Simulation summary

## SnSi2Ge3 in #44, -1% axial strain in the [010] direction
HSE06 results
computed smallest direct gap: 1.144 eV